hybrid DFT (HSE06) gives LaSmRh4Si4 in Cmmm (-1% biaxial strain in the (010) plane) a computed E_gap of 0.00 eV.
DFT (r2SCAN) predicts that PtS in P42/mmc has a computed E_gap of 0.69 eV. As measured, it has an optical gap of 0.8 eV (298 K).
hybrid DFT (HSE06) gives Ba2LaTaO6 in C2/m (-0.5% uniaxial strain along [100]) a computed E_gap of 5.07 eV.
HSEsol predicts that Be2BO3H in R-3c (-1.5% biaxial strain in the (0001) plane) has a computed E_gap of 7.63 eV.
DFT (LDA) predicts that ZrAu4 in I4/m (+2% biaxial strain in the (001) plane, other dimensions held) has a computed E_gap of 0.00 eV.
r2SCANh gives C8H26Al2N4 in P-1 (+2% biaxial strain in the (001) plane) a computed E_gap of 4.86 eV.
hybrid DFT (HSE06) predicts that Lu2Cu2SrPbS6 in Amm2 (on the lattice of Lu2Cu2SrPbSe6) has a computed E_gap of 2.53 eV.
hybrid DFT (HSE06) gives PbCd2SeTe2 in P3m1 (at 1 GPa) a computed E_gap of 1.09 eV.
hybrid DFT (HSE06) predicts that β-SnSe (+3% biaxial strain in the (001) plane, other dimensions held) has a computed E_gap of 0.72 eV. When unstrained SnSe (orthorhombic, Pnma) is measured, the band gap is 0.9 eV.
hybrid DFT (HSE06) gives Ga3Al4P6Sb in R3m a computed E_gap of 0.48 eV.
ωB97X predicts that AlGaN2 in P3m1 has a computed E_gap of 8.31 eV.
sX-LDA predicts that ordered AlP0.5As0.5 in R-3m has a computed E_gap of 0.66 eV.